Simulation summary

r2SCAN+rVV10 gives Al₂MgSe₄ [R-3m, #166] a bulk modulus of 37 GPa.

r²SCAN predicts that beta-ytterbium borate has a density ρ of 6.75 g cm⁻³, a decomposition energy ΔEd (compound minus competing phases) of 35 meV/atom and a cohesive energy of 6.46 eV/atom.

a learned potential, on slabs that it relaxed and DFT didn't gives GaGd₂O₇Ta [Imma, #74] (face: (0 0 1)) an average surface energy of the equilibrium crystal shape from slabs relaxed with a machine-learned potential rather than DFT of 1.39 J/m2, an area fraction of the dominant facet family in the Wulff shape (MLIP-relaxed slabs, no DFT relaxation) of 38 %, a flatness of the equilibrium crystal shape from slabs relaxed with a machine-learning potential rather than DFT of 1.12, a Wulff shape elongation (MLIP-relaxed slabs, no DFT relaxation) of 1.04, an ECS sphericity from MLFF-relaxed slabs without DFT relaxation of 0.91 and a relative area of the {001} form in the equilibrium morphology (slabs optimised with a machine-learning force field, not by DFT) of 0.00 %.

r²SCAN predicts that Al₂HfP₂Se₂ [P-3m1, #164] has a formation energy per atom of -0.97 eV/atom.

r²SCAN gives Cl₂Li₄O [I4/mmm, #139] a bulk modulus of 44 GPa.

r²SCAN gives Y2RuAl [Fm-3m] a G-modulus of 35 GPa and a modulus of elasticity of 93 GPa.

DD-r2SCANH with spin-orbit coupling predicts that α-quartz-type gallium orthoarsenate has a DD-r2SCANH minimum direct gap minus fundamental gap of 0.09 eV.

r²SCAN predicts that AuGaO2 [I-4m2] has a formation energy per atom of -1.21 eV/atom.

r2SCAN+U+rVV10 gives O₅TaV [P2₁/c, #14] a bulk modulus of 38 GPa.

r2SCAN+rVV10 gives Hf2TaTe2 [I4/mmm] a magnetic moment per atom of 0.00 μ_B/atom.

r²SCAN gives CaMg₂N₆Zr₃ [P-3m1, #164] a volume per atom of 12.1 Å³/atom.

r2SCAN+rVV10, against HSE06's band edges gives the point defect Sb_Te in KSmTe₂ [R-3m, #166] (remark: 4f levels left out) a dopant acceptor level above the VBM of 0.70 eV and a deepest defect level measured from the nearest band edge of 0.70 eV.

r2SCAN+U gives Na2Ca6Mn8H3Si15BO45 [P1] a density ρ of 3.41 g cm⁻³ and a decomposition energy ΔEd (compound minus competing phases) of 18 meV/atom.

r²SCAN predicts that N₈Sc₃Ti₄W [Cm, #8] has a formation energy per atom of -1.82 eV/atom.

r²SCAN gives Ag2O(SO4)2 [I41md] a volume per atom of 17.9 Å³/atom.

r2SCAN+rVV10 predicts that AlO₃Sb [R-3, #148] has a formation energy per atom of -2.41 eV/atom.